Relaxed structures from a DFT study of an ordered monolayer of the thiol C8H18S (R-SH → RS* + ½ H2, R = octyl) on bare TiC(100)

They can include metastable forms, forms that only their symmetry keeps from distorting, and reference structures, such as a clean host or a free molecule. Many lattices were held, and may come from another functional. Learned potentials proposed many of the starting structures, and made any amorphous part.

A slab (16 C, 17 H, 1 S and 8 Ti atoms), relaxed in rev-vdW-DF2 with the first 8 atoms held:
42
Lattice="-0.8474 4.2368 0 -4.2368 -0.8474 0 0 0 36" pbc="T T F"
Ti -2.118 -0.424 1
C 0 0 1
C -2.542 1.695 1
Ti -0.424 2.118 1
C -2.118 -0.424 3.16
Ti 0 0 3.16
Ti -2.542 1.695 3.16
C -0.424 2.118 3.16
C -0.005 0.005 5.327
C -2.549 1.698 5.326
Ti -0.427 2.121 5.288
Ti -2.959 3.809 5.274
Ti -0.018 0.032 7.38
Ti -2.576 1.702 7.377
C -0.427 2.123 7.484
C -2.144 -0.407 7.605
S -2.343 3.396 9.258
H -3.282 0.669 9.946
C -2.674 -0.082 10.481
H -4.189 3.34 10.805
H -1.281 1.361 11.255
C -1.901 0.529 11.639
H -1.2 -0.22 12.059
H -3.518 1.788 12.336
C -2.828 1.027 12.75
H -3.47 0.191 13.088
H -1.455 2.456 13.626
C -2.086 1.608 13.953
H -1.386 0.847 14.35
H -3.712 2.835 14.687
C -3.016 2.066 15.077
H -3.651 1.215 15.388
H -1.661 3.484 15.995
C -2.282 2.62 16.298
H -1.573 1.856 16.674
H -3.074 -0.433 17.051
C -3.219 3.038 17.43
H -3.844 2.173 17.719
H -1.039 0.224 18.419
C -2.495 3.574 18.664
H -1.818 2.815 19.089
H -2.36 -0.373 19.453

A slab (16 C, 17 H, 1 S and 8 Ti atoms), relaxed in rev-vdW-DF2 with the first 8 atoms held:
42
Lattice="-0.8474 4.2368 0 -4.2368 -0.8474 0 0 0 36" pbc="T T F"
Ti -2.118 -0.424 1
C 0 0 1
C -2.542 1.695 1
Ti -0.424 2.118 1
C -2.118 -0.424 3.16
Ti 0 0 3.16
Ti -2.542 1.695 3.16
C -0.424 2.118 3.16
C -4.234 -0.84 5.327
Ti -4.658 1.275 5.288
C -2.537 1.7 5.325
Ti -2.97 3.806 5.274
Ti -4.232 -0.811 7.379
Ti -2.513 1.714 7.378
C -4.658 1.276 7.483
C -2.1 -0.397 7.604
S -3.368 3.185 9.255
H -1.338 0.966 9.952
C -1.694 0.07 10.49
H -1.661 3.747 10.85
H -3.468 1.047 11.215
C -2.654 0.415 11.618
H -3.134 -0.507 12
H -1.447 2.038 12.4
C -1.948 1.125 12.776
H -1.139 0.473 13.158
H -3.662 2.191 13.564
C -2.882 1.494 13.929
H -3.422 0.587 14.264
H -1.584 3.003 14.78
C -2.155 2.117 15.12
H -1.401 1.399 15.498
H -3.815 3.267 15.9
C -3.079 2.525 16.267
H -3.673 1.649 16.591
H -1.727 3.968 17.131
C -2.331 3.106 17.467
H -1.606 2.356 17.837
H -3.117 0.069 18.278
C -3.244 3.54 18.612
H -3.824 2.69 19.007
H -1.818 -0.269 19.446

A slab (36 C, 34 H, 2 S and 20 Ti atoms), relaxed in rev-vdW-DF2 with the first 20 atoms held:
92
Lattice="5.9315 3.3894 0 -3.3894 5.9315 0 0 0 36" pbc="T T F"
C 0 0 1
Ti -0.424 2.118 1
C 1.695 2.542 1
Ti 3.813 2.966 1
C -0.847 4.237 1
Ti 1.271 4.66 1
C 3.389 5.084 1
Ti -1.271 6.355 1
C 0.847 6.779 1
Ti 2.966 7.202 1
Ti 0 0 3.16
C -0.424 2.118 3.16
Ti 1.695 2.542 3.16
C 3.813 2.966 3.16
Ti -0.847 4.237 3.16
C 1.271 4.66 3.16
Ti 3.389 5.084 3.16
C -1.271 6.355 3.16
Ti 0.847 6.779 3.16
C 2.966 7.202 3.16
C -0.001 0.004 5.33
Ti -0.417 2.111 5.284
C 1.691 2.541 5.303
Ti 3.821 2.963 5.277
C -0.851 4.229 5.332
Ti 1.271 4.665 5.277
C 3.392 5.093 5.327
Ti -1.281 6.361 5.279
C 0.854 6.789 5.315
Ti 2.957 7.187 5.292
Ti 1.735 2.564 7.349
Ti 0.004 0.013 7.406
Ti -0.806 4.302 7.362
Ti 3.346 5.034 7.384
Ti 0.789 6.796 7.386
C 3.795 2.98 7.497
C 1.256 4.656 7.484
C -1.248 6.362 7.48
C -0.418 2.153 7.61
C 2.965 7.22 7.629
S -0.201 1.616 9.303
S 2.514 6.544 9.257
H 2.205 2.591 9.456
H -1.903 4.914 9.992
C 1.375 2.266 10.12
H 0.61 4.24 10.469
C 3.413 7.56 10.531
H 1.767 1.378 10.643
H 5.277 3.073 11.042
H -1.846 3.448 11.021
C 0.981 3.384 11.066
H 2.866 4.408 11.426
C 2.498 8.233 11.545
H 0.134 3.034 11.688
C 2.086 3.873 12.003
H 1.787 7.5 11.968
H -1.758 6.038 12.232
H 2.59 3.014 12.488
H 0.932 5.608 12.551
C -2.602 5.473 12.672
H -0.479 1.267 12.983
C 1.468 4.784 13.063
H -2.132 4.671 13.274
C 0.001 0.476 13.591
H 0.683 4.214 13.599
H 3.236 5.929 13.579
H 5.103 3.311 14.07
C 2.43 5.368 14.09
H 1.707 1.669 14.177
H 1.242 7.118 14.523
H 2.936 4.549 14.637
C 0.882 1.114 14.667
H -0.347 2.862 15.017
C 1.705 6.281 15.08
H -2.021 6.249 15.264
H 0.862 5.724 15.534
C 0.131 2.055 15.607
H 3.452 7.368 15.741
H -0.699 1.507 16.092
H 1.85 3.225 16.199
C 2.593 6.837 16.19
H 1.421 8.634 16.584
C 1.024 2.672 16.685
H 3.023 5.996 16.765
H -0.215 4.428 17.082
C 1.843 7.776 17.134
H 1.501 1.86 17.265
C 0.266 3.602 17.633
H 1.004 7.255 17.626
H 2.502 8.174 17.922
H -0.53 3.058 18.168
H 0.934 4.046 18.387

A slab (36 C, 34 H, 2 S and 20 Ti atoms), relaxed in rev-vdW-DF2 with the first 20 atoms held:
92
Lattice="5.9315 3.3894 0 -3.3894 5.9315 0 0 0 36" pbc="T T F"
C 0 0 1
Ti -0.424 2.118 1
C 1.695 2.542 1
Ti 3.813 2.966 1
C -0.847 4.237 1
Ti 1.271 4.66 1
C 3.389 5.084 1
Ti -1.271 6.355 1
C 0.847 6.779 1
Ti 2.966 7.202 1
Ti 0 0 3.16
C -0.424 2.118 3.16
Ti 1.695 2.542 3.16
C 3.813 2.966 3.16
Ti -0.847 4.237 3.16
C 1.271 4.66 3.16
Ti 3.389 5.084 3.16
C -1.271 6.355 3.16
Ti 0.847 6.779 3.16
C 2.966 7.202 3.16
Ti -0.422 2.109 5.3
C 1.702 2.55 5.331
Ti 3.824 2.951 5.258
C 5.918 3.39 5.332
C -0.845 4.239 5.311
Ti 1.268 4.659 5.275
C 3.393 5.075 5.337
Ti -1.263 6.366 5.281
C 0.838 6.796 5.314
Ti 2.955 7.205 5.282
Ti 1.695 2.587 7.382
Ti -0.868 4.289 7.351
Ti 3.328 5.125 7.371
Ti -3.334 5.907 7.399
Ti 0.838 6.73 7.415
C -0.446 2.148 7.524
C 1.26 4.689 7.492
C -1.28 6.346 7.488
C 2.98 7.201 7.477
C 3.779 2.974 7.825
S 0.094 1.817 9.188
S 0.928 8.167 9.41
H -1.716 4.454 9.816
H 3.734 5.406 9.915
H 2.2 1.4 10.314
C -1.238 2.39 10.319
H 2.021 3.929 10.616
C 3.013 2.015 10.722
C -1.357 3.861 10.683
H -0.381 4.275 10.99
H 4.902 5.188 11.228
C 2.55 3.31 11.369
H 0.188 7.325 11.445
H 2.602 6.889 11.463
H -3.097 5.969 11.603
H 3.441 3.881 11.682
C 3.552 7.333 11.822
H 0.722 2.616 12.326
C -2.668 5.327 12.396
C 1.664 3.122 12.603
H 0.886 5.144 12.564
H 3.897 6.677 12.647
H -1.726 5.808 12.72
H 1.362 8.125 13.242
H 2.169 2.446 13.321
C 1.357 4.455 13.294
H 4.878 4.685 13.573
H 2.309 4.938 13.586
C 2.301 8.605 13.582
H -0.493 3.837 14.231
C 5.355 3.985 14.288
H 2.736 7.905 14.323
C 0.456 4.327 14.522
H -0.315 6.35 14.465
H 0.356 1.09 14.619
H 3.508 3.271 15.148
C 0.146 5.662 15.201
H 0.932 3.648 15.258
C 4.429 3.779 15.488
H 3.585 5.791 15.522
H 1.092 6.146 15.513
H -1.724 5.048 16.095
H 4.913 3.082 16.198
C 4.067 5.076 16.209
H 1.837 1.636 16.389
C -0.778 5.526 16.412
H -0.968 2.178 16.62
H 3.37 4.894 17.044
H -0.319 4.834 17.142
C -1.081 6.861 17.093
H -0.157 7.336 17.463
H -1.762 6.736 17.949

A slab (36 C, 34 H, 2 S and 20 Ti atoms), relaxed in rev-vdW-DF2 with the first 20 atoms held:
92
Lattice="0 11.0156 0 -4.2368 -0.8474 0 0 0 36" pbc="T T F"
Ti -2.118 -0.424 1
C 0 0 1
C -2.542 1.695 1
Ti -0.424 2.118 1
Ti -2.966 3.813 1
C -0.847 4.237 1
C -3.39 5.931 1
Ti -1.271 6.355 1
Ti -3.813 8.05 1
C -1.695 8.474 1
C -2.118 -0.424 3.16
Ti 0 0 3.16
Ti -2.542 1.695 3.16
C -0.424 2.118 3.16
C -2.966 3.813 3.16
Ti -0.847 4.237 3.16
Ti -3.39 5.931 3.16
C -1.271 6.355 3.16
C -3.813 8.05 3.16
Ti -1.695 8.474 3.16
C -4.223 -0.842 5.317
Ti -2.121 -0.409 5.309
C -2.552 1.685 5.318
Ti -0.417 2.097 5.306
Ti -2.974 3.798 5.291
C -0.856 4.24 5.319
C -3.386 5.93 5.333
Ti -1.282 6.365 5.297
Ti -3.802 8.063 5.297
C -1.681 8.468 5.314
C -0.5 2.152 7.43
Ti -0.858 4.172 7.367
Ti -3.377 5.911 7.394
Ti -1.652 8.531 7.399
C -2.039 10.553 7.446
Ti -2.558 1.684 7.473
C -2.981 3.793 7.495
C -3.797 8.072 7.494
Ti -4.208 10.171 7.466
C -1.252 6.337 7.563
S -1.816 6.713 9.24
S -3.566 0.524 9.581
H -3.979 4.733 9.818
H -1.579 10.212 9.969
H -1.513 3.839 10.303
C -0.644 5.829 10.4
C -2.382 -0.41 10.617
H -3.464 8.742 10.674
C -1.232 4.595 11.065
H -0.38 6.601 11.142
H -1.916 0.318 11.305
C -3.061 9.484 11.392
H -3.577 2.784 11.466
H -2.156 4.862 11.607
H -1.207 8.455 11.813
H -3.929 9.882 11.949
C -0.219 3.98 12.039
H -1.153 2.044 12.139
H -3.075 6.877 12.434
C -2.098 8.806 12.367
H -4.098 3.916 12.737
C -0.79 2.814 12.844
C -2.719 7.649 13.146
H -1.721 9.562 13.083
H -3.146 0.967 13.221
H -1.671 3.158 13.417
H -0.861 6.648 13.617
H -3.622 8.009 13.675
C -4.01 1.343 13.801
H -0.731 0.263 13.993
C -1.76 7.012 14.15
H -2.759 5.095 14.265
H -3.607 2.131 14.468
C -0.345 1.061 14.657
H -1.399 7.793 14.848
C -2.367 5.866 14.958
H -2.696 10.257 15.064
H -1.219 1.433 15.221
H -0.509 4.838 15.34
H -3.241 6.238 15.524
C -3.568 -0.388 15.631
C -1.371 5.216 15.919
H -0.269 9.517 15.856
H -2.374 3.285 16.098
H -3.182 0.413 16.289
C -4.135 9.495 16.487
H -0.966 5.991 16.596
C -1.965 4.077 16.747
H -0.742 10.689 17.105
H -3.37 9.079 17.162
H -1.205 3.616 17.398
H -2.787 4.435 17.389

A slab (20 C, 17 H, 1 S and 12 Ti atoms), relaxed in rev-vdW-DF2 with the first 12 atoms held:
50
Lattice="-3.3894 5.9315 0 -4.2368 -0.8474 0 0 0 36" pbc="T T F"
Ti -2.118 -0.424 1
C 0 0 1
Ti -4.66 1.271 1
C -2.542 1.695 1
C -5.084 3.389 1
Ti -2.966 3.813 1
C -2.118 -0.424 3.16
Ti 0 0 3.16
C -4.66 1.271 3.16
Ti -2.542 1.695 3.16
Ti -5.084 3.389 3.16
C -2.966 3.813 3.16
Ti -2.109 -0.415 5.287
Ti -4.663 1.265 5.286
C -2.546 1.685 5.314
C -5.087 3.392 5.32
Ti -2.964 3.815 5.282
C -3.389 5.926 5.332
Ti -2.583 1.734 7.39
Ti -5.08 3.326 7.375
Ti -3.386 5.902 7.387
C -4.666 1.284 7.475
C -2.968 3.787 7.498
C -5.518 5.477 7.616
S -1.68 0.227 9.234
H -5.445 2.987 9.757
H -3.962 3.737 10.4
H -6.813 4.935 10.374
C -5.721 5.006 10.516
C -5.051 3.641 10.567
H -4.993 0.916 11.263
H -2.143 -0.363 11.448
H -3.551 1.707 11.901
C -5.319 2.954 11.911
C -4.64 1.593 12.065
H -2.175 3.686 12.054
H -4.98 3.622 12.727
H -3.717 5.682 12.885
C -4.899 0.974 13.44
H -3.135 -0.279 13.517
H -1.755 1.716 13.592
C -4.228 -0.381 13.66
H -4.557 1.675 14.226
H -3.329 3.72 14.507
C -3.65 5.811 15.047
H -1.353 -0.208 15.198
H -6.127 3.676 15.166
C -2.986 4.451 15.26
H -4.143 -0.255 15.815
H -3.212 4.038 16.256

A slab (20 C, 17 H, 1 S and 12 Ti atoms), relaxed in rev-vdW-DF2 with the first 12 atoms held:
50
Lattice="-3.3894 5.9315 0 -4.2368 -0.8474 0 0 0 36" pbc="T T F"
Ti -2.118 -0.424 1
C 0 0 1
Ti -4.66 1.271 1
C -2.542 1.695 1
C -5.084 3.389 1
Ti -2.966 3.813 1
C -2.118 -0.424 3.16
Ti 0 0 3.16
C -4.66 1.271 3.16
Ti -2.542 1.695 3.16
Ti -5.084 3.389 3.16
C -2.966 3.813 3.16
C -0.003 0.003 5.33
Ti -4.659 1.272 5.278
C -2.544 1.694 5.319
C -5.092 3.396 5.318
Ti -2.971 3.819 5.285
Ti -5.496 5.501 5.289
Ti -0.013 0.023 7.384
Ti -2.561 1.753 7.362
Ti -5.105 3.341 7.397
C -4.669 1.293 7.5
C -2.968 3.799 7.489
C -2.135 -0.403 7.584
S -4.913 5.148 9.253
H -3.577 0.371 9.82
H -1.626 2.062 10.057
C -2.651 0.177 10.386
C -2.03 1.468 10.902
H -3.82 2.671 10.957
H -2.89 -0.519 11.207
H -1.167 1.232 11.552
C -3.054 2.31 11.67
H -6.079 3.25 11.673
H -4.127 4.829 12.338
H -3.585 1.674 12.404
C -2.426 3.499 12.398
H -5.932 2.278 13.142
C -3.455 4.386 13.1
H -6.415 5.278 13.325
H -4.101 3.758 13.741
H -1.178 0.867 13.839
C -7.081 4.654 13.949
C -0.502 0.464 14.616
H -6.43 4.208 14.725
H -3.526 1.428 14.782
H -1.138 -0.154 15.275
C -4.143 0.773 15.42
H -4.932 1.394 15.873
H -3.499 0.403 16.234

A slab (20 C, 17 H, 1 S and 12 Ti atoms), relaxed in rev-vdW-DF2 with the first 12 atoms held:
50
Lattice="-3.3894 5.9315 0 -4.2368 -0.8474 0 0 0 36" pbc="T T F"
Ti -2.118 -0.424 1
C 0 0 1
Ti -4.66 1.271 1
C -2.542 1.695 1
C -5.084 3.389 1
Ti -2.966 3.813 1
C -2.118 -0.424 3.16
Ti 0 0 3.16
C -4.66 1.271 3.16
Ti -2.542 1.695 3.16
Ti -5.084 3.389 3.16
C -2.966 3.813 3.16
C -4.237 -0.842 5.331
Ti -4.662 1.269 5.282
C -2.539 1.692 5.321
C -5.08 3.4 5.314
Ti -2.963 3.82 5.287
Ti -5.516 5.499 5.286
Ti -4.24 -0.816 7.387
Ti -2.547 1.758 7.374
Ti -5.043 3.351 7.389
C -4.658 1.297 7.496
C -2.96 3.799 7.475
C -2.108 -0.393 7.616
S -5.948 4.856 9.233
H -2.187 2.097 9.761
H -0.816 0.148 10.376
H -3.669 1.345 10.403
C -1.908 0.076 10.517
C -2.58 1.441 10.57
H -2.623 4.168 11.282
H -5.487 5.444 11.448
C -2.311 2.123 11.916
H -4.075 3.377 11.9
H -5.456 1.387 12.061
C -2.986 3.485 12.074
H -2.654 1.453 12.729
H -3.876 -0.605 12.925
C -2.736 4.09 13.457
H -4.484 5.368 13.514
H -5.881 3.331 13.625
C -3.392 5.452 13.683
H -3.099 3.387 14.232
H -4.242 1.344 14.576
C -3.992 -0.764 15.083
H -1.489 1.41 15.157
C -4.633 0.607 15.297
H -6.292 5.231 15.262
H -3.534 5.3 15.832
H -4.441 0.994 16.31
